Calculated properties

CdCu₂ (space group #139), (110) surface, 10.9-Å-thick slab by PBE => surface formation energy 0.97 J/m^2
PbMgSeTe (space group #160), gallium replacing lead, sublattice concentration 1/7 by LDA => calculated E_LUMO − E_HOMO 0.000 eV
BaSrZn2O2S2 (space group Amm2) by PBEsol => average electron effective mass 0.42 mₑ
Sn4Ge2PbSi (space group Pm) by r²SCAN => average volume per atom 30.6 Å^3/atom
Ga₂SeS, neutral selenium-on-sulfur antisite in a sheet, 48-atom supercell, elemental reference states by MACE-MPA-0 (machine-learned potential) => formation enthalpy 0.08 eV
Mg₂ZnO₃ (space group #164), gallium replacing zinc, sublattice concentration 1/4 by r²SCAN (remark: doubtful) => net spin magnetisation per cell 0.125 μB, maximum site-projected spin moment 0.052 μB
hexagonal Pt₂Si, (101̄0) surface, 16.9-Å-thick slab by LDA => workfunction 5.23 eV [measured: Pt2Si (I4/mmm): work function = 5.6 eV]
In2GaTe3 (space group Immm), (100) surface, 6.5 Å film by PBE => workfunction 4.57 eV
CoNi2Si6 (space group C2/m), neutral Si-on-Co antisite, 36-atom cell, from the pure elements by PBEsol => formation enthalpy 4.05 eV
InGa₂Al₂As₅ (space group #160), (112̄0) surface, 6.1-Å-thick slab by PBE => VBM depth below vacuum 5.08 eV
WP2 (space group C2/m), (100) surface, 3.7 Å film by PW91 => workfunction 4.57 eV
MoVS₄ (space group #187), arsenic replacing sulfur (next to 3 Mo), 25% As doping by PBE+D3(BJ) => cell length a 3.102 Å, unit-cell parameter c 11.98 Å, mean dopant–neighbour distance over the 3 closest atoms 2.660 Å, change in average atomic volume -1.196 %